{"compound": "orthorhombic LaYO3", "space_group": "Pnma", "system": "Ce substituting for La, 1 in 8", "method": "GGA-PBEsol", "lattice constant a [Å]": 6.041, "lattice constant b [Å]": 8.465, "lattice constant c [Å]": 5.836, "mean distance from the doped site to its 6 nearest neighbours [Å]": 2.495, "change in volume per atom [%]": -0.184}
{"compound": "Fe₇Ni₃", "space_group": "C2/m", "system": "(100) face, 18.8 Å slab", "method": "GGA-PBEsol", "magnetic moment [μB per atom]": 1.86}